Simulation summary

Formula  Space group  Functional  Result
KPdPuS3  Cmcm  r2SCAN  minimum Pd–S interatomic distance 2.39 Å; minimum Pu–S interatomic distance 2.69 Å; minimum K–S interatomic distance 3.26 Å
monoclinic RaAm2Si2S8  Cc  r²SCAN+rVV10  minimum Si–S interatomic distance 2.11 Å; minimum Am–S interatomic distance 2.76 Å; minimum Ra–S interatomic distance 3.12 Å
trigonal KPuSnF6  P3  r²SCAN+U  minimum Sn–F interatomic distance 2.23 Å; minimum Pu–F interatomic distance 2.40 Å; minimum K–F interatomic distance 2.53 Å
orthorhombic Mg14CrCu  Amm2  r2SCAN  minimum Mg–Cu interatomic distance 2.92 Å; minimum Mg–Cr interatomic distance 2.94 Å; smallest magnesium–magnesium separation d_min 3.01 Å
orthorhombic vanadium(V) oxide (V2O5)  Cmcm  r²SCAN+rVV10  minimum V–O interatomic distance 1.57 Å
Mn3Pd6Zn  P-1  r2SCAN  minimum Pd–Zn interatomic distance 2.60 Å; minimum Mn–Pd interatomic distance 2.64 Å; smallest palladium–palladium separation d_min 2.70 Å
tetragonal VCoNiZn  P4mm  r2SCAN  minimum V–Co interatomic distance 2.44 Å; minimum V–Ni interatomic distance 2.48 Å; minimum Ni–Zn interatomic distance 2.51 Å
VNi4Ir  Cmcm  r2SCAN  smallest nickel–nickel separation d_min 2.31 Å; minimum V–Ir interatomic distance 2.46 Å